With r2SCAN, we obtain for Y₂AuZn₃Ga₄ in P4̄m2 an absorption of a small sphere in water (400 to 700 nm) of 14 μm²/μm³ and an absorption of a small sphere in water (700 to 1350 nm) of 5.0 μm²/μm³. Calculations on SnTa₃S₆ in P6₃/mcm with r2SCAN yield an absorption of a small sphere in water (400 to 700 nm) of 8.0 μm²/μm³ and an absorption of a small sphere in water (700 to 1350 nm) of 2.0 μm²/μm³.